Relaxed structures from a DFT study of these cases:
- an O vacancy with added 2 H near the interface of HfO2 on GaN(0001)
- an O vacancy near the interface of HfO2 on GaN(0001)

They can include metastable forms and reference structures, such as a clean host or a free molecule. Learned potentials proposed many of the starting structures, and made any amorphous part.

A periodic cell (Ga75H6Hf36N75O72, charge +2), relaxed in HSE06:
264
Lattice="11.4785 0 0 -0.4415 11.47 0 0.3635 -0.1144 23.3649" pbc="T T T"
N 8.946 2.596 0.036
N 5.786 3.368 0.033
N 6.736 0.409 0.076
N 0.568 1.577 0.135
N 2.559 3.965 0.082
N 10.988 4.727 0.097
N 4.911 6.365 0.087
N 1.84 7.006 0.098
N 10.254 7.876 0.13
N 0.991 10.241 0.114
N 8.03 5.62 0.237
N 7.014 8.611 0.186
N 4.181 9.327 0.187
N 3.667 0.966 0.339
N 9.328 10.921 0.332
Ga 4.382 4.552 0.703
Ga 0.575 8.42 0.729
Ga 8.49 0.843 0.798
Ga 10.729 2.906 0.791
Ga 7.546 3.779 0.766
Ga 1.272 5.254 0.799
Ga 9.84 6.096 0.83
Ga 8.814 9.081 0.76
Ga 5.843 10.06 0.834
Ga 2.806 10.58 0.754
Ga 5.395 1.615 0.852
Ga 2.244 2.186 0.883
Ga 3.566 7.595 0.87
Ga 6.649 6.836 0.951
Ga -0.338 11.377 0.99
N 7.573 3.806 2.732
N 4.443 4.561 2.696
N 1.357 5.307 2.749
N 0.519 8.379 2.709
N 8.881 9.128 2.734
N 2.733 10.658 2.743
N 8.47 0.76 2.752
N 5.378 1.534 2.78
N 2.266 2.247 2.811
N 10.677 2.997 2.76
N 9.777 6.087 2.771
N 6.668 6.843 2.843
N 3.578 7.604 2.795
N 5.831 9.964 2.784
N -0.373 11.412 2.877
Ga 6.708 0.267 3.422
Ga 3.611 0.971 3.401
Ga 8.9 2.534 3.408
Ga 5.796 3.324 3.388
Ga 2.697 4.046 3.399
Ga 11.086 4.79 3.413
Ga 8.019 5.571 3.433
Ga 4.886 6.318 3.422
Ga 1.802 7.091 3.404
Ga 10.225 7.881 3.383
Ga 7.128 8.655 3.421
Ga 4.059 9.406 3.391
Ga 0.985 10.134 3.423
Ga 9.31 10.91 3.418
Ga 0.503 1.746 3.46
N 5.801 3.304 5.34
N 10.21 7.872 5.346
N 4.044 9.393 5.345
N 6.696 0.239 5.363
N 3.601 0.987 5.354
N 0.495 1.758 5.398
N 8.891 2.527 5.37
N 2.701 4.054 5.36
N 11.086 4.809 5.375
N 8.005 5.578 5.38
N 4.906 6.337 5.367
N 1.808 7.097 5.365
N 7.128 8.637 5.372
N 0.948 10.149 5.373
N 9.322 10.92 5.365
Ga 8.458 0.735 6.007
Ga 5.37 1.515 5.979
Ga 2.273 2.262 5.993
Ga 10.651 3.033 6.03
Ga 7.56 3.795 6.013
Ga 4.472 4.556 5.996
Ga 1.371 5.316 6.018
Ga 9.769 6.097 6.011
Ga 6.672 6.855 6.01
Ga 3.581 7.617 5.987
Ga 0.483 8.371 6.011
Ga 8.894 9.14 6.017
Ga 5.802 9.919 5.986
Ga 2.721 10.666 5.98
Ga 11.092 11.432 5.995
N 5.382 1.51 7.926
N 2.274 2.263 7.949
N 4.479 4.553 7.94
N 3.574 7.614 7.946
N 5.794 9.92 7.933
N 2.712 10.666 7.924
N 11.531 -0.018 7.952
N 8.465 0.723 7.958
N 10.652 3.037 8.002
N 7.558 3.79 7.976
N 1.361 5.315 7.999
N 9.749 6.097 7.976
N 6.662 6.858 7.977
N 0.46 8.374 7.972
N 8.897 9.146 7.975
Ga 3.623 0.98 8.53
Ga 0.938 10.173 8.542
Ga 6.692 0.224 8.574
Ga 0.515 1.752 8.592
Ga 8.876 2.501 8.589
Ga 5.785 3.281 8.611
Ga 2.733 4.041 8.575
Ga 11.048 4.835 8.629
Ga 7.987 5.579 8.607
Ga 4.884 6.329 8.591
Ga 1.808 7.125 8.575
Ga 7.12 8.665 8.585
Ga 4.037 9.401 8.567
Ga 9.343 10.924 8.627
Ga 10.176 7.861 8.667
N 6.718 0.217 10.52
N 3.657 0.973 10.455
N 2.754 4.047 10.533
N 7.111 8.691 10.527
N 4.027 9.404 10.525
N 0.938 10.181 10.477
N 0.54 1.77 10.594
N 8.879 2.489 10.561
N 5.778 3.275 10.576
N 11.01 4.848 10.649
N 7.942 5.573 10.577
N 4.85 6.326 10.557
N 1.782 7.128 10.551
N 9.367 10.932 10.593
N 10.158 7.846 10.664
Ga 1.376 5.296 10.999
Ga 6.625 6.92 11.041
Ga 2.383 2.244 11.083
Ga 10.637 3.021 11.095
Ga 7.543 3.757 11.136
Ga 3.56 7.642 11.133
Ga 0.455 8.441 11.108
Ga 2.702 10.694 11.085
Ga 11.576 -0.051 11.204
Ga 8.454 0.691 11.193
Ga 5.401 1.469 11.182
Ga 5.775 9.947 11.183
Ga 4.488 4.546 11.319
Ga 8.85 9.169 11.324
Ga 9.621 6.104 11.409
H 10.57 2.871 12.793
O 1.648 5.357 12.838
O 2.591 2.134 12.932
O 6.414 7.041 12.886
H 8.782 9.259 12.884
O 2.599 10.88 12.906
O 5.479 1.224 12.998
O 7.653 3.697 13.032
O 3.44 7.781 13.042
O 0.665 8.659 12.984
O 0.392 0.014 13.059
O 8.412 0.718 13.097
O 5.686 9.979 13.052
O 4.807 4.503 13.193
O 9.038 6.06 13.249
H 1.325 4.616 13.439
Hf 0.787 1.875 13.88
Hf 1.625 7.136 13.878
Hf 6.763 5.366 13.951
Hf 3.935 0.827 14.106
Hf 5.171 8.177 14.136
Hf 8.827 2.497 14.221
Hf 1.185 10.212 14.331
Hf 6.859 11.128 14.476
O 0.988 3.707 14.609
O 0.009 6.202 14.731
O 5.147 6.32 14.865
O 6.833 9.056 14.95
O 10.523 1.588 15.014
O 1.915 1.046 15.212
Hf 4.085 4.561 15.18
Hf 9.56 6.222 15.212
O 2.95 10.594 15.292
O 7.591 1.641 15.431
O 2.558 6.008 15.355
O 5.582 0.241 15.537
O 9.215 4.051 15.47
O 1.423 8.367 15.496
O 4.134 2.401 15.564
O 6.03 4.123 15.661
O 7.584 6.255 15.663
O 11.32 10.33 15.822
O 8.456 10.786 15.915
O 4.255 8.484 16.064
Hf 0.789 4.917 16.174
O 9.71 8.06 16.223
Hf 10.563 0.317 16.614
Hf 5.995 2.115 16.717
Hf 7.811 8.89 16.656
O 2.588 4.055 16.869
Hf 4.208 10.383 16.881
Hf 2.968 7.243 17.013
Hf 2.578 1.974 17.083
O 4.443 5.624 17.126
O 10.291 5.56 17.071
Hf -0.009 8.704 17.172
O 6.221 10.048 17.232
Hf 6.543 5.458 17.382
O 0.787 1.224 17.548
O 1.044 6.553 17.496
O 7.302 3.423 17.606
Hf 9.241 3.805 17.639
O 0.195 3.843 17.768
O 3.516 0.395 17.863
O 9.818 1.799 17.935
O 6.851 7.451 17.888
O 2.039 8.96 17.917
O 4.447 2.752 18.143
O 10.575 10.3 18.157
O 6.08 0.796 18.317
O 8.289 5.55 18.627
O 8.229 9.479 18.671
Hf 3.639 4.595 18.773
O 4.426 9.816 18.909
Hf 11.256 5.721 19.027
O 3.224 6.752 19.015
O 10.677 7.659 19.005
Hf 11.546 2.291 19.136
O 2.204 2.815 19.245
O 5.64 4.9 19.225
Hf 6.408 10.443 19.209
O 10.129 3.876 19.567
Hf 7.948 7.388 19.618
Hf 4.407 1.057 19.664
Hf 2.863 8.941 19.753
Hf 9.663 10.432 19.931
O 11.407 0.595 20.299
O 1.435 5.151 20.278
O 8.403 0.125 20.396
O 6.482 8.759 20.395
O 2.396 10.702 20.484
O 5.604 2.446 20.679
O 5.792 0.004 20.778
O 1.35 7.814 20.813
O 9.077 8.609 20.884
O 3.817 4.64 20.953
O 10.26 5.93 21.003
Hf 6.15 4.364 21.094
O 6.959 6.353 21.147
O 11.673 2.954 21.222
O 7.961 3.415 21.191
O 3.993 7.878 21.17
O 2.918 1.524 21.289
O 11.155 9.882 21.255
Hf 2.16 3.328 21.416
Hf 2.677 6.431 21.396
Hf 10.851 7.874 21.391
Hf 7.163 1.309 21.505
Hf 1.417 -0.036 21.642
Hf 9.988 3.971 21.658
Hf 5.831 7.966 22.07
H 8.229 5.759 22.623
H 3.998 0.948 22.691
H 9.785 10.813 22.687

A periodic cell (Ga75H6Hf36N75O72, charge +1, net moment 1 μB), relaxed in HSE06:
264
Lattice="11.4785 0 0 -0.4415 11.47 0 0.3635 -0.1144 23.3649" pbc="T T T"
N 6.735 0.422 0.086
N 8.957 2.597 0.07
N 5.795 3.383 0.074
N 2.577 3.981 0.11
N 10.987 4.72 0.137
N 4.902 6.389 0.12
N 10.265 7.873 0.101
N 1.009 10.252 0.117
N 0.591 1.591 0.167
N 1.847 7.026 0.164
N 7.014 8.637 0.214
N 4.179 9.345 0.222
N 8.022 5.638 0.271
N 9.344 10.925 0.334
N 3.68 0.979 0.363
Ga 4.387 4.57 0.728
Ga 0.566 8.431 0.722
Ga 8.832 9.078 0.739
Ga 8.498 0.841 0.797
Ga 10.74 2.906 0.813
Ga 7.564 3.788 0.784
Ga 1.268 5.257 0.813
Ga 9.846 6.105 0.83
Ga 2.811 10.596 0.776
Ga 5.406 1.628 0.873
Ga 2.26 2.201 0.902
Ga 3.57 7.608 0.911
Ga 5.854 10.08 0.857
Ga 6.646 6.859 0.953
Ga -0.322 11.389 0.986
N 4.455 4.567 2.724
N 0.524 8.385 2.717
N 8.893 9.128 2.734
N 8.479 0.756 2.758
N 5.391 1.536 2.804
N 2.279 2.252 2.833
N 10.688 2.995 2.78
N 7.587 3.808 2.755
N 1.366 5.308 2.767
N 9.789 6.092 2.781
N 3.589 7.613 2.831
N 5.837 9.97 2.806
N 2.741 10.661 2.765
N 6.676 6.847 2.854
N -0.363 11.41 2.882
Ga 6.723 0.269 3.438
Ga 3.621 0.974 3.412
Ga 8.914 2.529 3.413
Ga 5.81 3.328 3.404
Ga 2.707 4.052 3.41
Ga 11.093 4.79 3.418
Ga 8.032 5.579 3.437
Ga 4.9 6.325 3.438
Ga 1.806 7.094 3.409
Ga 10.234 7.883 3.39
Ga 7.141 8.657 3.419
Ga 4.068 9.411 3.414
Ga 0.991 10.134 3.43
Ga 9.32 10.906 3.418
Ga 0.513 1.742 3.465
N 6.711 0.229 5.382
N 3.612 0.978 5.364
N 0.504 1.748 5.402
N 8.91 2.516 5.373
N 5.818 3.297 5.362
N 2.714 4.052 5.369
N 11.1 4.801 5.378
N 8.023 5.577 5.39
N 4.92 6.339 5.384
N 1.822 7.092 5.372
N 10.223 7.866 5.359
N 7.137 8.633 5.374
N 4.057 9.389 5.371
N 0.961 10.144 5.385
N 9.33 10.914 5.375
Ga 8.472 0.736 6.022
Ga 5.38 1.5 5.979
Ga 2.28 2.256 5.983
Ga 10.666 3.028 6.042
Ga 7.593 3.788 6.011
Ga 4.482 4.558 5.997
Ga 1.38 5.312 6.023
Ga 9.792 6.084 6.023
Ga 6.689 6.854 6.015
Ga 3.589 7.611 6.005
Ga 0.502 8.361 6.014
Ga 8.899 9.131 6.018
Ga 5.819 9.907 6.004
Ga 2.732 10.66 5.993
Ga 11.102 11.425 5.998
N 5.385 1.479 7.929
N 2.278 2.251 7.928
N 4.493 4.553 7.942
N 2.724 10.654 7.943
N 11.539 -0.037 7.955
N 8.47 0.724 7.982
N 10.676 3.026 8.004
N 7.609 3.773 7.969
N 1.378 5.302 7.994
N 9.787 6.071 7.988
N 6.681 6.854 7.982
N 3.583 7.606 7.973
N 0.491 8.352 7.973
N 8.893 9.126 7.977
N 5.811 9.895 7.958
Ga 3.605 0.982 8.526
Ga 5.825 3.269 8.524
Ga 0.946 10.15 8.534
Ga 6.702 0.198 8.579
Ga 0.525 1.747 8.607
Ga 2.731 4.023 8.553
Ga 8.013 5.574 8.591
Ga 4.91 6.335 8.597
Ga 1.82 7.088 8.61
Ga 10.2 7.852 8.637
Ga 7.129 8.642 8.636
Ga 4.051 9.389 8.594
Ga 9.341 10.904 8.605
Ga 8.932 2.493 8.651
Ga 11.091 4.798 8.69
N 6.7 0.179 10.55
N 3.627 0.977 10.461
N 5.83 3.249 10.458
N 2.769 4.004 10.495
N 7.982 5.568 10.545
N 0.94 10.146 10.477
N 0.574 1.725 10.569
N 8.939 2.47 10.636
N 4.882 6.332 10.576
N 1.802 7.082 10.602
N 10.185 7.855 10.599
N 7.112 8.662 10.603
N 4.036 9.396 10.558
N 9.348 10.904 10.569
N 11.097 4.811 10.688
Ga 5.383 1.468 11.023
Ga 11.564 -0.048 11.071
Ga 7.58 3.761 11.065
Ga 4.523 4.508 11.112
Ga 1.452 5.232 11.139
Ga 6.675 6.87 11.138
Ga 0.466 8.405 11.111
Ga 2.697 10.683 11.064
Ga 8.451 0.667 11.171
Ga 2.349 2.246 11.161
Ga 3.564 7.632 11.184
Ga 9.717 6.085 11.294
Ga 8.883 9.131 11.319
Ga 5.772 9.918 11.287
Ga 10.755 2.99 11.498
O 2.431 11.02 12.849
O 5.296 1.554 12.926
O 2.133 5.27 12.939
H 8.917 9.28 12.88
H 5.266 2.543 13.023
O 7.502 3.67 12.95
O 4.833 4.134 12.965
O 6.419 6.905 12.984
O 0.629 8.591 12.994
O 11.552 -0.061 13.063
O 8.294 0.545 13.125
O 2.59 2.369 13.056
O 9.265 6.246 13.073
O 3.4 7.895 13.074
O 5.598 9.992 13.166
H 10.218 11.111 13.293
Hf 0.596 2.09 13.932
Hf 8.8 2.418 13.893
Hf 1.57 7.019 13.871
Hf 6.447 5.12 14.087
Hf 3.753 0.835 14.204
Hf 5.152 8.053 14.167
Hf 3.336 4.33 14.352
Hf 1.238 10.113 14.354
O 4.704 6.039 14.572
O 11.472 5.997 14.689
Hf 6.886 11.053 14.709
O 1.749 0.755 14.934
O 9.139 4.062 14.99
Hf 9.472 6.165 14.993
O 6.866 8.966 14.963
O 1.424 3.469 15.114
O 3.025 10.513 15.223
O 10.438 1.808 15.314
O 2.436 5.913 15.428
O 5.528 0.439 15.489
O 7.752 1.696 15.527
O 3.883 2.512 15.496
O 1.512 8.274 15.465
O 7.476 6.227 15.563
O 5.986 4.066 15.744
O 11.315 10.112 15.769
O 8.6 10.715 15.85
O 4.309 8.432 16.078
O 9.708 7.914 16.238
Hf 0.712 4.963 16.346
Hf 10.791 0.186 16.659
Hf 6.024 2.238 16.704
Hf 7.891 8.863 16.654
Hf 9.41 3.127 16.867
O 10.015 5.239 16.879
Hf 4.216 10.435 16.861
Hf 3.01 7.162 16.975
O 6.277 10.24 17.053
Hf 2.539 2.267 17.177
Hf 0.013 8.577 17.204
O 4.692 5.894 17.294
O 2.466 4.376 17.354
Hf 6.706 5.477 17.418
O 0.897 1.152 17.539
O 7.568 3.48 17.534
O 11.447 3.508 17.513
O 0.744 6.605 17.512
O 3.578 0.544 17.747
O 6.922 7.527 17.873
O 2.07 8.913 17.86
O 9.833 1.427 18.009
O 4.444 2.853 18.148
O 10.642 10.206 18.17
O 6.139 0.925 18.333
O 8.205 9.588 18.661
Hf 3.869 4.794 18.804
O 8.419 5.846 18.822
O 4.467 9.83 18.815
Hf 10.375 5.681 18.866
O 3.099 6.751 19.035
O 10.504 7.698 19.108
Hf 6.409 10.588 19.148
Hf 11.521 2.255 19.181
O 5.897 4.868 19.248
O 2.097 2.74 19.299
O 10.118 3.759 19.594
Hf 4.383 1.159 19.655
Hf 7.88 7.622 19.727
Hf 2.888 8.912 19.713
Hf 9.676 10.481 19.941
O 11.445 0.555 20.291
O 8.396 0.175 20.42
O 6.44 8.942 20.446
O 2.401 10.69 20.402
O 5.769 0.067 20.729
O 5.603 2.506 20.704
O 1.404 5.126 20.786
O 3.936 4.71 20.949
O 1.389 7.891 20.86
O 9.063 8.739 20.975
O 10.097 5.918 21.051
O 4.026 7.909 21.122
Hf 6.179 4.419 21.169
O 6.896 6.477 21.186
O 11.18 9.874 21.249
O 2.983 1.505 21.294
O 11.671 2.849 21.267
O 7.968 3.433 21.263
Hf 10.871 7.846 21.312
Hf 7.147 1.35 21.511
Hf 2.137 3.352 21.451
Hf 2.667 6.447 21.483
Hf 1.476 -0.064 21.618
Hf 10.018 3.941 21.66
Hf 5.791 8.04 22.089
H 8.281 5.764 22.648
H 3.997 0.969 22.712
H 9.808 10.808 22.69

A periodic cell (Ga75H6Hf36N75O72), relaxed in HSE06:
264
Lattice="11.4785 0 0 -0.4415 11.47 0 0.3635 -0.1144 23.3649" pbc="T T T"
N 6.734 0.471 0.076
N 5.769 3.49 0.128
N 2.579 4.098 0.106
N 10.27 7.92 0.055
N 1.003 10.31 0.08
N 0.618 1.773 0.224
N 8.967 2.67 0.168
N 10.989 4.782 0.2
N 4.855 6.473 0.197
N 6.998 8.69 0.203
N 4.146 9.406 0.187
N 8.009 5.694 0.288
N 1.831 7.086 0.268
N 9.356 11.011 0.267
N 3.676 1.069 0.375
Ga 8.835 9.143 0.646
Ga 0.538 8.487 0.72
Ga 8.495 0.906 0.803
Ga 5.412 1.713 0.847
Ga 7.544 3.857 0.82
Ga 4.374 4.661 0.77
Ga 9.835 6.169 0.819
Ga 5.834 10.123 0.824
Ga 2.808 10.678 0.763
Ga 0.133 0.055 0.899
Ga 2.283 2.312 0.945
Ga 10.741 3.006 0.893
Ga 1.241 5.308 0.883
Ga 6.635 6.925 0.96
Ga 3.554 7.708 0.957
N 0.498 8.473 2.713
N 8.877 9.215 2.679
N 0.065 0.029 2.822
N 8.462 0.827 2.756
N 5.38 1.613 2.792
N 10.667 3.078 2.845
N 7.563 3.886 2.782
N 4.43 4.651 2.76
N 1.346 5.383 2.821
N 9.766 6.176 2.782
N 5.81 10.046 2.783
N 2.721 10.744 2.751
N 2.277 2.342 2.867
N 6.657 6.929 2.862
N 3.567 7.707 2.868
Ga 6.703 0.34 3.421
Ga 3.615 1.051 3.41
Ga 8.886 2.601 3.421
Ga 5.785 3.403 3.408
Ga 2.69 4.137 3.447
Ga 11.063 4.88 3.44
Ga 8.011 5.662 3.437
Ga 4.881 6.413 3.446
Ga 1.779 7.184 3.412
Ga 10.203 7.975 3.367
Ga 7.13 8.747 3.389
Ga 4.048 9.503 3.419
Ga 0.963 10.225 3.406
Ga 9.316 10.981 3.382
Ga 0.501 1.812 3.464
N 10.191 7.963 5.337
N 9.309 10.998 5.348
N 6.684 0.31 5.367
N 3.589 1.056 5.364
N 0.479 1.82 5.404
N 8.873 2.594 5.377
N 5.785 3.377 5.364
N 2.684 4.131 5.392
N 11.067 4.889 5.392
N 7.991 5.662 5.387
N 4.89 6.423 5.387
N 1.789 7.182 5.371
N 7.114 8.726 5.353
N 4.03 9.482 5.37
N 0.933 10.232 5.365
Ga 11.512 0.028 5.997
Ga 8.445 0.808 6.008
Ga 5.356 1.579 5.976
Ga 2.253 2.33 5.983
Ga 10.633 3.105 6.02
Ga 7.557 3.872 6.004
Ga 4.454 4.64 5.997
Ga 1.352 5.401 6.016
Ga 9.759 6.186 5.999
Ga 6.659 6.949 5.994
Ga 3.558 7.701 5.991
Ga 0.467 8.453 6.001
Ga 8.872 9.223 6.009
Ga 5.792 9.995 5.997
Ga 2.698 10.742 5.994
N 5.35 1.565 7.92
N 2.236 2.321 7.927
N 4.445 4.633 7.936
N 9.75 6.185 7.949
N 3.545 7.695 7.948
N 5.775 9.989 7.949
N 2.684 10.731 7.943
N 11.496 0.031 7.954
N 8.434 0.805 7.964
N 10.629 3.105 7.98
N 7.56 3.866 7.962
N 1.346 5.39 7.978
N 6.64 6.95 7.952
N 0.454 8.441 7.955
N 8.86 9.222 7.97
Ga 3.578 1.057 8.519
Ga 5.772 3.353 8.527
Ga 2.683 4.098 8.544
Ga 7.983 5.681 8.545
Ga 6.668 0.293 8.586
Ga 0.474 1.813 8.573
Ga 8.877 2.574 8.614
Ga 11.042 4.901 8.608
Ga 4.867 6.421 8.565
Ga 1.785 7.183 8.589
Ga 10.171 7.953 8.639
Ga 7.095 8.733 8.618
Ga 4.019 9.466 8.586
Ga 0.906 10.225 8.553
Ga 9.294 10.996 8.63
N 3.587 1.051 10.446
N 6.668 0.294 10.536
N 0.48 1.793 10.533
N 5.769 3.354 10.46
N 2.689 4.058 10.493
N 7.967 5.697 10.48
N 4.832 6.41 10.519
N 4.009 9.459 10.549
N 0.902 10.21 10.496
N 8.881 2.571 10.605
N 11.023 4.912 10.574
N 1.764 7.162 10.56
N 10.163 7.957 10.601
N 7.071 8.747 10.573
N 9.283 11.004 10.594
Ga 7.533 3.906 10.987
Ga 2.673 10.751 11.041
Ga 11.507 0.001 11.139
Ga 5.342 1.578 11.096
Ga 2.264 2.268 11.094
Ga 4.448 4.607 11.091
Ga 1.361 5.332 11.065
Ga 6.625 6.946 11.074
Ga 10.675 3.102 11.219
Ga 3.521 7.688 11.188
Ga 0.449 8.461 11.167
Ga 5.749 10.027 11.241
Ga 8.399 0.765 11.259
Ga 9.684 6.188 11.273
Ga 8.835 9.22 11.327
H 11.516 3.401 12.648
O 7.428 4.015 12.824
O 5.28 1.52 12.91
O 1.759 5.229 12.891
O 6.355 6.894 12.903
H 8.817 9.301 12.88
O 2.548 10.964 12.857
O 0.215 0.026 12.992
H 9.867 2.134 12.989
O 2.353 2.188 13.017
O 4.49 4.448 12.979
O 9.441 6.231 13.082
O 3.394 7.775 13.074
O 0.663 8.537 13.072
O 5.62 10.049 13.127
O 8.058 0.649 13.194
Hf 0.145 1.875 13.975
Hf 8.046 2.535 14.041
Hf 2.867 3.894 14.045
Hf 1.568 6.961 13.997
Hf 5.257 8.235 14.029
Hf 3.955 0.801 14.092
Hf 6.175 5.151 14.075
Hf 1.094 10.308 14.217
O 9.301 3.798 14.942
O 4.881 6.422 14.89
O 7.023 8.87 14.907
Hf 7.032 10.973 14.852
O 6.303 3.336 15.017
O 0.009 5.947 14.955
Hf 9.44 5.93 14.989
O 1.144 3.283 15.112
O 1.19 0.613 15.185
O 2.608 5.48 15.293
O 2.855 10.639 15.29
O 5.544 0.388 15.449
O 10.33 1.593 15.458
O 3.71 2.382 15.48
O 7.436 5.873 15.498
O -0.042 9.698 15.748
O 7.79 1.451 15.793
O 1.846 7.76 15.781
O 8.775 10.561 15.846
O 4.439 8.624 15.935
O 9.637 7.652 16.214
Hf 0.888 4.841 16.447
Hf 3.699 6.845 16.48
Hf 11.051 -0.016 16.574
Hf 8.024 8.772 16.644
Hf 5.924 2.159 16.703
Hf 4.229 10.48 16.82
Hf 9.324 2.818 16.881
O 6.384 10.206 16.94
O 9.266 5.015 17.101
O 5.066 5.301 17.11
Hf 2.544 2.125 17.294
Hf 0.06 8.312 17.272
O 7.4 3.253 17.518
O 2.5 4.223 17.463
O 11.238 3.58 17.557
Hf 7.139 5.346 17.596
O 0.89 1.107 17.683
O 0.334 6.272 17.727
O 3.502 0.417 17.856
O 7.089 7.402 17.881
O 9.895 1.212 18.037
O 1.71 8.924 18.126
O 10.638 10.031 18.107
O 6.012 0.707 18.234
O 4.424 2.709 18.216
O 3.429 6.725 18.523
O 8.227 9.502 18.662
O 4.513 9.61 18.657
Hf 4.034 4.73 18.785
Hf 10.268 5.427 18.857
Hf 6.423 10.453 19.067
Hf 11.427 2.137 19.231
O 10.233 7.534 19.18
O 6.012 4.748 19.294
O 8.318 5.689 19.261
O 1.969 2.645 19.392
Hf 2.945 8.628 19.566
Hf 4.386 0.974 19.724
O 9.965 3.555 19.659
Hf 7.98 7.6 19.798
Hf 9.741 10.382 19.874
O 8.419 0.082 20.353
O 11.456 0.463 20.389
O 6.454 8.863 20.419
O 2.671 10.48 20.412
O 5.819 -0.097 20.677
O 5.599 2.359 20.757
O 1.507 7.602 20.832
O 4.082 4.669 20.937
O 1.559 4.992 20.854
O 11.415 9.655 20.929
O 4.079 7.617 21.049
O 10.229 5.764 21.091
O 9.132 8.759 21.071
Hf 6.189 4.341 21.206
Hf 10.951 7.699 21.231
O 2.964 1.349 21.277
O 11.568 2.794 21.312
O 7.943 3.26 21.325
O 6.896 6.439 21.319
Hf 7.178 1.219 21.443
Hf 2.017 3.183 21.494
Hf 1.182 11.139 21.464
Hf 9.942 3.854 21.712
Hf 2.77 6.256 21.712
Hf 5.773 8.005 22.065
H 9.757 10.977 22.62
H 3.955 1.052 22.726
H 8.231 5.812 22.666
